Computed values

1. orthorhombic Mg3Hg2Sn intermetallic [#51], wavelength: 250, thickness: 10: PBEsol, for the best-conducting or the mean polarisation energy of the lowest plasmon for the best-conducting or the mean polarisation 11.20 eV
2. SrRhSi [Pnma]: r2SCAN, for the best-conducting or the mean polarisation (remark: above a zero of ε1 at 0.82 eV that is too damped to count) energy of the lowest plasmon for the best-conducting or the mean polarisation 14.56 eV
3. tetragonal lithium magnesium germanide (Li2MgGe3) [#141]: r2SCAN, for the best-conducting or the mean polarisation energy of the lowest plasmon for the best-conducting or the mean polarisation 15.38 eV
4. trigonal calcium aluminum silicide (CaAlSi3) [#156], wavelength: 200, thickness: 10: r2SCAN, for the best-conducting or the mean polarisation (remark: above a zero of ε1 at 1.44 eV that is too damped to count) energy of the lowest plasmon for the best-conducting or the mean polarisation 15.07 eV
5. hexagonal potassium barium copper phosphide (KBa2Cu3P3) [#187], wavelength: 633, thickness: 10: PBEsol, for the best-conducting or the mean polarisation energy of the lowest plasmon for the best-conducting or the mean polarisation 11.50 eV
6. orthorhombic scandium monogermanide [#63]: r2SCAN, for the best-conducting or the mean polarisation (remark: above a zero of ε1 at 1.34 eV that is too damped to count) energy of the lowest plasmon for the best-conducting or the mean polarisation 16.08 eV
7. Cu2Te2I [Immm], wavelength: 1500, thickness: 10: r2SCAN+rVV10, for the best-conducting or the mean polarisation energy of the lowest plasmon for the best-conducting or the mean polarisation 6.71 eV
8. cubic lutetium platinum telluride (Lu4PtTe4) [#215]: r2SCAN+rVV10, for the best-conducting or the mean polarisation energy of the lowest plasmon for the best-conducting or the mean polarisation 15.99 eV
9. BiSb [Fm-3m], wavelength: 532, thickness: 10: PBEsol, for the best-conducting or the mean polarisation energy of the lowest plasmon for the best-conducting or the mean polarisation 4.81 eV
10. cubic MgPd2In intermetallic [#225], wavelength: 633, thickness: 10: PBEsol, for the best-conducting or the mean polarisation (remark: above a zero of ε1 at 2.66 eV that is too damped to count) energy of the lowest plasmon for the best-conducting or the mean polarisation 12.04 eV
11. hexagonal LaAgCd intermetallic [#187], wavelength: 633, thickness: 10: r2SCAN, for the best-conducting or the mean polarisation energy of the lowest plasmon for the best-conducting or the mean polarisation 3.83 eV
12. rhombohedral Zr2B2C [#166], wavelength: 633, thickness: 10: PBE, for the best-conducting or the mean polarisation energy of the lowest plasmon for the best-conducting or the mean polarisation 19.91 eV
13. trigonal Ti2PNCl2 [#164]: r2SCAN, for the best-conducting or the mean polarisation energy of the lowest plasmon for the best-conducting or the mean polarisation 9.97 eV
14. hexagonal LuPdPb intermetallic [#189], wavelength: 633, thickness: 10: PBE, for the best-conducting or the mean polarisation energy of the lowest plasmon for the best-conducting or the mean polarisation 12.62 eV
15. trigonal Ti2CH2 [#164]: r2SCAN+rVV10, for the best-conducting or the mean polarisation energy of the lowest plasmon for the best-conducting or the mean polarisation 21.61 eV
16. Mg3Pd3GeSb2 [P3m1]: r2SCAN, for the best-conducting or the mean polarisation energy of the lowest plasmon for the best-conducting or the mean polarisation 2.39 eV
17. cubic tantalum nitride (Ta3N4) [#221], wavelength: 633, thickness: 10: PBEsol, for the best-conducting or the mean polarisation energy of the lowest plasmon for the best-conducting or the mean polarisation 1.92 eV
18. GaSi2N2 [P-3m1]: r2SCAN+rVV10, for the best-conducting or the mean polarisation energy of the lowest plasmon for the best-conducting or the mean polarisation 3.17 eV
19. AlB2-type lutetium disilicide: r2SCAN, for the best-conducting or the mean polarisation energy of the lowest plasmon for the best-conducting or the mean polarisation 16.90 eV
20. tetragonal barium strontium copper arsenide (BaSrCu4As4) [#99]: r2SCAN, for the best-conducting or the mean polarisation (remark: above a zero of ε1 at 2.00 eV that is too damped to count) energy of the lowest plasmon for the best-conducting or the mean polarisation 13.85 eV
21. NaAlSi [P4/nmm]: r2SCAN+rVV10, for the best-conducting or the mean polarisation energy of the lowest plasmon for the best-conducting or the mean polarisation 13.77 eV
22. Na3Cu4S4 [C2/m]: r2SCAN+rVV10, for the best-conducting or the mean polarisation energy of the lowest plasmon for the best-conducting or the mean polarisation 1.65 eV
23. MgBi [P4/nmm]: r2SCAN, for the best-conducting or the mean polarisation energy of the lowest plasmon for the best-conducting or the mean polarisation 13.11 eV
24. orthorhombic MgCuAl intermetallic [#62]: r2SCAN+rVV10, for the best-conducting or the mean polarisation energy of the lowest plasmon for the best-conducting or the mean polarisation 14.31 eV